crystal; symmetry; method; result
Ti4IrAl; C2/m; r²SCAN; "zz component of the Al electric-field-gradient tensor in its principal axis system -1.30 ×10²¹ V/m²; EFG asymmetry parameter η at the Al site 0.98; Al NQCC (absolute value) 4.62 MHz; frequency of the uppermost Al NQR line 1.23 MHz"
K2TlTeS; P21/m; r²SCAN+rVV10; "zz component of the Tl electric-field-gradient tensor in its principal axis system -31.8 ×10²¹ V/m²; EFG asymmetry parameter η at the Tl site 0.84; zz component of the Te electric-field-gradient tensor in its principal axis system 43.0 ×10²¹ V/m²; EFG asymmetry parameter η at the Te site 0.52; zz component of the S electric-field-gradient tensor in its principal axis system 10.6 ×10²¹ V/m²; EFG asymmetry parameter η at the S site 0.13"
LiAcPuTe3; P21/m; r²SCAN+rVV10; "zz component of the Li electric-field-gradient tensor in its principal axis system 0.028 ×10²¹ V/m²; EFG asymmetry parameter η at the Li site 0.50; Li NQCC (absolute value) 0.027 MHz; frequency of the uppermost Li NQR line 0.014 MHz; zz component of the Ac electric-field-gradient tensor in its principal axis system -11.5 ×10²¹ V/m²; EFG asymmetry parameter η at the Ac site 0.30"
FeCoSn4; I422; r²SCAN; "zz component of the Sn electric-field-gradient tensor in its principal axis system -11.6 ×10²¹ V/m²; EFG asymmetry parameter η at the Sn site 0.28"